{"formula": "elementary step cyclo[CCCH(O)CHCH]* + O* -> cyclo[CCCCH(O)CH]* + OH* on the Ru(10-15) surface", "xc": "optB88-vdW//rev-vdW-DF2", "remark": "the same calculation in rev-vdW-DF2 missed its lab check", "E_a relative to separately adsorbed reactants [eV]": 1.85}
{"formula": "MoF6* + Si* -> MoF5* + SiF* step on the Si-terminated tetragonal MoSi2(112) slab", "xc": "rev-vdW-DF2", "remark": "this method missed its lab check; the surface itself rearranges; a lower path, on which other bonds change too, may exist; only an estimate, as no saddle converged", "E_a relative to separately adsorbed reactants [eV]": 2.42}
{"formula": "reaction RhCp(CO)2* + H* → Rh(CO)2* + CpH* on Rh(111)", "xc": "RPBE//rev-vdW-DF2", "remark": "the path may rise further; only an estimate, as no saddle converged", "E_a relative to separately adsorbed reactants [eV]": 0.69}
{"formula": "the reaction CH3CH2OH* + F* → CH3CH2O* + HF* on Ir(111) precovered with 11.6 F per nm²", "case": "1.03 nm² cell", "xc": "optB88-vdW//rev-vdW-DF2", "remark": "the same calculation in rev-vdW-DF2 missed its lab check on clean surfaces' barriers; only an estimate, as no saddle converged", "E_a relative to separately adsorbed reactants [eV]": 0.39, "E_TS(covered) − E_TS(clean), both relative to the gas phase [eV]": -1.07}
{"formula": "surface step C2H2* + O* → CHC* + OH* on the (321) face of molybdenum", "xc": "r²SCAN+rVV10//rev-vdW-DF2", "remark": "the same calculation in rev-vdW-DF2 missed its lab check", "E_a relative to separately adsorbed reactants [eV]": 1.50}
{"formula": "reaction of adsorbed Si2H6 with adsorbed Cl to give adsorbed SiH3SiH2 and HCl on silicon-terminated IrSi(011) (lattice constants b < a < c)", "xc": "r²SCAN+rVV10//rev-vdW-DF2", "remark": "the same calculation in rev-vdW-DF2 missed its lab check", "E_a relative to separately adsorbed reactants [eV]": 1.25}
{"formula": "step in which adsorbed Al(C2H5)2 and adsorbed TaF5 react to give adsorbed Al(C2H5)2F and adsorbed TaF4 on Al-terminated Al3Ta(110)", "xc": "optB88-vdW//rev-vdW-DF2", "remark": "the same calculation in rev-vdW-DF2 missed its lab check", "E_a relative to separately adsorbed reactants [eV]": 0.00}
{"formula": "elementary step cyclo[CH2CHCHCHCHCHCHCH]* + O* -> cyclo[CHCHCHCHCHCHCHCH]* + OH* on the Cu(111) surface", "xc": "r²SCAN+rVV10//rev-vdW-DF2", "remark": "the same calculation in rev-vdW-DF2 missed its lab check", "E_a relative to separately adsorbed reactants [eV]": 0.58}
{"formula": "the reaction Al(CH3)2* + CuCl* → Al(CH3)2Cl* + Cu* on Al-terminated θ-CuAl2(001)", "xc": "r²SCAN+rVV10//rev-vdW-DF2", "remark": "the same calculation in rev-vdW-DF2 missed its lab check; the saddle is only one stage's, and another may be higher; a lower minimum lies just before the saddle; DFT didn't follow the whole path", "E_a relative to separately adsorbed reactants [eV]": 0.16}
{"formula": "WOCl4 + SiCl3 → WOCl3 + SiCl4 reaction with all species adsorbed on the Si-terminated (112) surface of the tetragonal phase of WSi2", "xc": "r²SCAN+rVV10//rev-vdW-DF2", "remark": "the same calculation in rev-vdW-DF2 missed its lab check; a lower path, on which other bonds change too, may exist; the barrier may be far too high, as the path may not begin at the reactant's lowest pose; further bonds break past the saddle", "E_a relative to separately adsorbed reactants [eV]": 2.74}
{"formula": "step in which adsorbed Al(C2H5)2 and adsorbed TiBr4 react to give adsorbed Al(C2H5)2Br and adsorbed TiBr3 on Al-terminated Al3Ti(110)", "xc": "r²SCAN+rVV10//rev-vdW-DF2", "remark": "the same calculation in rev-vdW-DF2 missed its lab check; may include the slab's own magnetism; the program warned about an electronic state; a reactant or product has no intact minimum", "E_a relative to separately adsorbed reactants [eV]": 0.36}
{"formula": "reaction Ni(dmap)* + O* → Ni(CH3N(CH2)CH2CH(CH3)O)* + OH* on Ni(111)", "case": "dmap: 1-dimethylamino-2-propoxide", "xc": "RPBE//rev-vdW-DF2", "E_a relative to separately adsorbed reactants [eV]": 1.65}
{"formula": "reaction Ta(N(CH3)2)3N* + H* → Ta(N(CH3)2)2N* + HN(CH3)2* on N-terminated ε-TaN(10-11)", "xc": "rev-vdW-DF2", "remark": "this method missed its lab check; a lower path, on which other bonds change too, may exist", "E_a relative to separately adsorbed reactants [eV]": 2.22}
{"formula": "surface step CH2CH* + O* → C2H2* + OH* on the (0001) face of cobalt", "xc": "optB88-vdW//rev-vdW-DF2", "remark": "the same calculation in rev-vdW-DF2 missed its lab check", "E_a relative to separately adsorbed reactants [eV]": 0.97}
{"formula": "reaction Ti(CH3CH(CH2)CH3)Cl3* + H* → TiCl3* + CH3CH(CH3)CH3* on Al-terminated γ-TiAl(110)", "xc": "r²SCAN+rVV10//rev-vdW-DF2", "remark": "the same calculation in rev-vdW-DF2 missed its lab check; a much lower path may exist; the slab's lower magnetic state isn't used", "E_a relative to separately adsorbed reactants [eV]": 1.37}
{"formula": "reaction Ir(CH2CHCH2)* + H* → Ir* + CH3CHCH2* on Al/Ir-terminated IrAl(110)", "xc": "rev-vdW-DF2", "remark": "this method missed its lab check; a much lower path may exist", "E_a relative to separately adsorbed reactants [eV]": 1.37}
{"formula": "the reaction Al(CH3CH(CH2)CH3)* + H* → Al* + CH3CH(CH3)CH3* on Al/Rh-terminated RhAl(110)", "xc": "rev-vdW-DF2", "remark": "this method missed its lab check", "E_a relative to separately adsorbed reactants [eV]": 1.71}
{"formula": "reaction of adsorbed AlH3Br with adsorbed WBr4 to form adsorbed WHBr4 and AlH2Br on W(110)", "xc": "r²SCAN+rVV10//rev-vdW-DF2", "remark": "the same calculation in rev-vdW-DF2 missed its lab check; the path may rise further; only an estimate, as no saddle converged; a reactant or product has no intact minimum", "E_a relative to separately adsorbed reactants [eV]": 0.68}
{"formula": "reaction MoO2Br2* + H* → MoO2Br* + HBr* on Si-terminated Mo3Si(110)", "xc": "optB88-vdW//rev-vdW-DF2", "remark": "the same calculation in rev-vdW-DF2 missed its lab check; only an estimate, as no saddle converged", "E_a relative to separately adsorbed reactants [eV]": 1.60}